Compound, Space group, Case, Functional, Remark, Result
AlAs2Sc, "R-3m, #166", "(11-20) face, 5.7 Å thick", optB86b-vdW, -, density of states within about 0.2 eV of the Fermi level 0.499 states/eV per atom
As2CaPd2, "I4/mmm, #139", "(100) face, 6.4 Å thick", PBEsol, doubtful, density of states within about 0.2 eV of the Fermi level 0.400 states/eV per atom
collapsed tetragonal CaFe2As2, I4/mmm, -, PBE, -, density of states within about 0.2 eV of the Fermi level 0.484 states/eV per atom
CNTi2, "R-3m, #166", -, r²SCAN, -, density of states within about 0.2 eV of the Fermi level 0.321 states/eV per atom; mean Fermi velocity 6.222 10⁵ m/s
GeNi2Si, "Pmc2_1, #26", "(010) face, 17.2 Å thick", PBEsol, -, density of states within about 0.2 eV of the Fermi level 0.450 states/eV per atom
rocksalt InN, -, "(001) face, 7.0 Å thick", PW91, -, density of states within about 0.2 eV of the Fermi level 0.181 states/eV per atom
BiCuInZr, "P4/nmm, #129", "(100) face, 6.3 Å thick", PBE, -, density of states within about 0.2 eV of the Fermi level 0.629 states/eV per atom
TaW2, -, "film with its surfaces parallel to the (001) planes, around 14 Å thick, {110} surface in the parent cubic setting, substitutional Nb on the outermost W sites", AM05, -, density of states within about 0.2 eV of the Fermi level 0.747 states/eV per atom
Mg2Sn2As3, R3m, "(11-20) surface, 4.1 Å film", PBE, doubtful, density of states within about 0.2 eV of the Fermi level 0.189 states/eV per atom
PtPdSi2, Pmc21, "(010) surface, 18.0 Å film", r²SCAN, -, density of states within about 0.2 eV of the Fermi level 0.412 states/eV per atom
CoCu, "P-6m2, #187", "(11-20) face, 3.7 Å thick", PBEsol, -, density of states within about 0.2 eV of the Fermi level 1.077 states/eV per atom; spin polarisation near the Fermi level -62.97 %; largest spin moment on one atom 1.872 μB
C5HfTa4, "C2/m, #12", "(100) face, 4.6 Å thick", PBEsol, -, density of states within about 0.2 eV of the Fermi level 0.581 states/eV per atom
L12 CuNi3, -, -, PBEsol, doubtful, density of states within about 0.2 eV of the Fermi level 1.181 states/eV per atom; mean Fermi velocity 2.671 10⁵ m/s; spin polarisation near the Fermi level -57.26 %
alpha-Hf, -, "(11-20) face, 4.8 Å thick", r²SCAN, -, density of states within about 0.2 eV of the Fermi level 0.838 states/eV per atom
TiMo2S4, C2/m, -, PBEsol, -, density of states within about 0.2 eV of the Fermi level 0.655 states/eV per atom
1T-PtSe2, "P-3m1, #164", -, rev-vdW-DF2, -, density of states within about 0.2 eV of the Fermi level 0.212 states/eV per atom
CuTi, -, "film with its surfaces parallel to the (100) planes, about 8 Å thick, with silver in place of the outermost copper", WC, -, density of states within about 0.2 eV of the Fermi level 1.083 states/eV per atom
HfTe2, "P-3m1, #164", "2D form, 5 layers thick", revPBE, -, density of states within about 0.2 eV of the Fermi level 0.282 states/eV per atom
RuO2, P42/mnm, "(001) surface, 6.2 Å film", r²SCAN, -, density of states within about 0.2 eV of the Fermi level 0.557 states/eV per atom
C2NbTi, "R-3m, #166", "(11-20) face, 7.7 Å thick", PBEsol, -, density of states within about 0.2 eV of the Fermi level 0.341 states/eV per atom
L12 AlZr3, -, -, PBE, -, density of states within about 0.2 eV of the Fermi level 0.753 states/eV per atom
CSn, "Fm-3m, #225", "(001) face, 11.9 Å thick", PBE, doubtful, density of states within about 0.2 eV of the Fermi level 0.381 states/eV per atom
TaTe2, "P6_3/mmc, #194", "2D form, 2 layers thick", LDA (VWN), -, density of states within about 0.2 eV of the Fermi level 0.907 states/eV per atom
C3NbTaTi, "I4mm, #107", "(110) face, 6.6 Å thick", PBE, -, density of states within about 0.2 eV of the Fermi level 0.235 states/eV per atom